Computed values

At the SCAN level, Sr2SeTe (P4/nmm) shows a volume of 39.7 Å³ per atom. At the HSE06 level, HfNi6Sn (P4/mmm) shows a volume of 12.5 Å³ per atom. According to r2SCAN+SOC, GaAl5Sb3As3 (P3m1) has a volume of 26.1 Å³ per atom. According to PET-OMat-S (machine-learned potential), Be3Zn2S3Se2 (R3m) has a volume of 18.0 Å³ per atom. According to SevenNet-0 (machine-learned potential), GaAl6P4As3 (R3m) has a volume of 21.9 Å³ per atom. According to LDA, TiSi3C4 (Pmm2) (+0.5% biaxial strain in the (001) plane) has a volume of 10.7 Å³ per atom. At the r²SCAN level, Ti2SiN (R-3m) shows a volume of 12.5 Å³ per atom. According to HSE06, ScPt2Zn3 (P6/mmm) (-0.5% biaxial strain in the (0001) plane) has a volume of 16.2 Å³ per atom.